crystal & system & functional & remark & O-O bond length [Å] & highest harmonic wavenumber of the defect's atoms, with the host held [cm-1] & mean Bader charge of that O [e] \\
\hline
interstitial molecular O$_{2}$ in low-density amorphous InGaZnO$_{4}$ (ρ = 5.24 g/cm³) & charge -2, as a peroxide ion, with O bonded to Zn at 1.90 Å, and O bonded to Zn at 1.96 Å, In at 2.18 Å, In at 2.33 Å & r2SCAN meta-GGA & a learned potential made the glass; in a larger cell the conduction band may take its electrons & 1.480 & 886 & -0.70 \\